Task: estimate the r2SCAN meta-GGA result for polar orthorhombic (Pca21) ZrO2 with Cr on 12.5% of the cation sites and compensating vacancies on 3.12% of the O sites (stress-free, one quasi-random Zr28Cr4O62 cell, uniform polarization reversal with oxygen crossing the cation planes, through Pbcm) (remark: not checked against measurements; includes an atom's hop to another site).
Answer: ferroelectric switching barrier 152.1 meV per formula unit, reaction energy of polarization switching, E_final − E_initial, without dopant rearrangement 21.8 meV per formula unit and spontaneous polarisation along c, taken as half the switched charge 75.9 μC cm⁻²

Q: What does DFT (PBEsol) give for orthorhombic YPd (space group Cmcm) (remark: not checked against measurements)?
A: The e-ph coupling constant is 0.265, the a-axis transport EPC constant is 0.275, the transport electron-phonon coupling constant λtr along b is 0.275, the c-axis transport electron–phonon coupling constant is 0.273 and the ωln (log-averaged phonon frequency) is 11.1 meV.

Task: estimate the RPBE//r²SCAN+rVV10 result for the ligand transfer O* + SOCl2 → O-SOCl* + Cl*, which hands Cl to a top Zr atom (originally bonded to 6 O) on bare monoclinic ZrO2(-111) (1.33 nm² cell) (remark: not checked against measurements).
Answer: initial-state adsorption energy E_ads (negative values indicate binding) 0.18 eV

Task: estimate the harmonic transition-state theory on r²SCAN+rVV10//rev-vdW-DF2 result for (CH3)3CNH2* → (CH3)3CNH* + H* on the N-terminated ε-TaN(10-11) surface (remark: the same calculation in rev-vdW-DF2 missed its lab check on barriers).
Answer: lg(k_fwd/s⁻¹) at 200 °C 5.7, lg(k_fwd/s⁻¹) at 300 °C 7.0, lg(k_fwd/s⁻¹) at 400 °C 7.9, log10 kb (s⁻¹ per site, unit coverages) at 300 °C -4.0 and log10 of the fraction of gas-phase collisions with the surface that lead to reaction at 300 °C 0.0

Q: What does HSE06 ΔSCF on r²SCAN geometries give for F on O's site next to Ga on Sn's site in rutile SnO2 (space group P42/mnm) (charge 0, atom: O with 1 Ga at 2.00 Å and 2 Sn at 2.05 to 2.06 Å, 2.0 Å from the defect) (remark: such values missed their lab check)?
A: The O 1s core-level binding energy shift from the defect-free crystal is -0.41 eV.

Task: estimate the PBEsol + dilute-defect thermodynamics result for an Al monovacancy (V_Al) in tetragonal Ru2Al3 (space group I4/mmm) (multiplicity 2, point symmetry D_4h) (remark: the same calculation in r2SCAN missed its lab check on diffusion in compounds; uses lower magnetic states in which it wasn't relaxed).
Answer: effective formation energy at 300 °C in the stoichiometric crystal 3.66 eV, apparent activation energy of defect formation at 300 °C for a 0.2 at.% Al excess 4.39 eV and apparent activation energy of defect formation at 300 °C for a 0.2 at.% Ru excess 2.92 eV

Task: estimate the rev-vdW-DF2 result for HCl* → Cl* + H* on Cl-precovered Ru(0001) (7.9 Cl atoms/nm²) (lateral cell area: 1.02 nm²) (remark: this method missed its lab check on clean surfaces' barriers; it binds differently on the clean surface; the clean surface's value is doubtful).
Answer: change in transition-state energy from the clean surface, with both energies relative to the gas 0.53 eV

Q: What does HSE06 on r²SCAN geometries give for the metal with the most spin at an O vacancy (charge +1) in reduced-density amorphous InGaZnO4 (ρ = 5.24 g cm⁻³) (remark: not checked against measurements; a learned potential made the glass; this method's Ga and In couplings were 30 to 70% too small in two measured radicals; the isotropic part lacks core polarization; such forms are almost never the stable ones; some sites aren't minima in HSE06)?
A: The isotropic ⁶⁹Ga hyperfine coupling (mean over 21 sites where that is Ga) is 1937 MHz, the isotropic ⁶⁹Ga hyperfine coupling (lowest of 21 sites where that is Ga) is 850 MHz, the isotropic ⁶⁹Ga hyperfine coupling (highest of 21 sites where that is Ga) is 3506 MHz and the scatter (1σ) of the isotropic ⁶⁹Ga hyperfine coupling (over 21 sites where that is Ga) is 726 MHz.